Calculated properties

Within r²SCAN+rVV10, AlNaTe2 in I4/mcm is found to have an average volume per atom of 28.7 A^3/atom.